DFT results

1. orthorhombic bismuth tungstate (Bi$_2$WO$_6$) in Aea2: r²SCAN+rVV10 ρ$_{calc}$ 9.46 g/cm^3, E$_{hull}$ (compound itself excluded from the hull) -49 meV atom⁻¹, cohesion energy 5.30 eV/atom; vs experiment: Bi2WO6 (Pca21): density 9.5 g/cm³
2. monoclinic ZnRhSr$_2$ in P2$_1$/m: DFT-r2SCAN V/N 28 A^3/atom